Calculated properties

Crystal, Method, Remark, Migration barrier of the pair of substitutional Mn and a vacancy on Ru sites (along [1-100]) [eV], Migration barrier of the pair of substitutional Mn and a vacancy on Ru sites (along [22-4-3]) [eV], Migration barrier of the Mn interstitial or interstitialcy (along [1-100]) [eV], Migration barrier of the Mn interstitial or interstitialcy (along [22-4-3]) [eV]
boundary diffusion of Mn in hcp Ru along the (112̄4)[11̄00] symmetric tilt boundary, r2SCAN, this method missed its lab check, 1.83, 1.79, 1.97, 1.77